Q: What does ωB97M-V//ωB97X-D3(BJ) give for the formation of the CO⁺/MnBr(CO)₄⁻ ion pair in electron collisions with free MnBr(CO)₅ molecules (remark: not checked against measurements)?
A: The 0 K thermochemical limit for the reaction is 13.17 eV.

Task: estimate the PBE0-D3(BJ)//ωB97X-D3(BJ) result for the gas-phase ion-pair formation e⁻ + SnEtCl2 → SnCl2⁻ + C2H5⁺ + e⁻ (remark: not checked against measurements).
Answer: 0 K thermochemical limit for the reaction 7.43 eV

Q: What does r2SCAN-D4//ωB97X-D3(BJ) give for the gas-phase ion-pair formation e⁻ + iPr → CH3CH⁺ (rearranged) + CH3⁻ + e⁻ (parent molecule: isopropyl radical) (remark: not checked against measurements)?
A: The 0 K thermochemical limit for the reaction is 11.54 eV.

Task: estimate the r2SCAN-D4//ωB97X-D3(BJ) result for the NbFCl₂ + Cl⁺ + 2e⁻ channel in the electron ionization of gas-phase NbFCl₃ (remark: not checked against measurements).
Answer: 0 K thermochemical limit for the reaction 17.22 eV

Q: What does PBE0-D3(BJ)//ωB97X-D3(BJ) give for the Y⁺ + F⁻ ion-pair channel in gas-phase electron–YF collisions (remark: not checked against measurements; a ground state's spin is unsure)?
A: The 0 K thermochemical limit for the reaction is 9.72 eV.

Q: What does ωB97M-V//ωB97X-D3(BJ) give for the gas-phase dissociative electron attachment e⁻ + Si(vinyl)F3 → Si(vinyl)F2 + F⁻ (remark: not checked against measurements)?
A: The 0 K thermochemical limit for the reaction is 3.70 eV.

Task: estimate the PBE0-D3(BJ)//ωB97X-D3(BJ) result for the gas-phase dissociative ionization e⁻ + MoCl4(NMe2) → MoCl4 + NMe2⁺ + 2 e⁻ (remark: not checked against measurements; a ground state's spin is unsure; the ion is taken intact, though it has a lower isomer).
Answer: 0 K thermochemical limit for the reaction 10.40 eV

Task: estimate the ωB97M-V//ωB97X-D3(BJ) result for the gas-phase ion-pair formation e⁻ + GeH3(OSiMe3) → GeH3⁻ + OSiMe3⁺ (rearranged) + e⁻ (remark: not checked against measurements).
Answer: 0 K thermochemical limit for the reaction 8.70 eV

Task: estimate the ωB97M-V//ωB97X-D3(BJ) result for the gas-phase dissociative electron attachment e⁻ + Cu(OH)(Me-amd) → Cu(OH)⁻ + Me-amd (Me-amd: N,N'-dimethylacetamidinato) (remark: not checked against measurements).
Answer: 0 K thermochemical limit for the reaction 1.76 eV

Task: estimate the CCSD(T)//ωB97X-D3(BJ) result for the gas-phase dissociative ionization e⁻ + 1,3-C4F6 → CF2CFCCF2⁺ + F + 2 e⁻ (parent molecule: hexafluoro-1,3-butadiene).
Answer: 0 K thermochemical limit for the reaction 13.05 eV

Task: estimate the r2SCAN-D4//ωB97X-D3(BJ) result for the gas-phase dissociative ionization e⁻ + Pd(O2CH) → Pd + O2CH⁺ (rearranged) + 2 e⁻ (remark: not checked against measurements).
Answer: 0 K thermochemical limit for the reaction 10.94 eV

Q: What does r2SCAN-D4//ωB97X-D3(BJ) give for the SiClBrI⁺ + F + 2e⁻ channel in electron ionization of gaseous SiFClBrI (remark: not checked against measurements)?
A: The 0 K thermochemical limit for the reaction is 13.84 eV.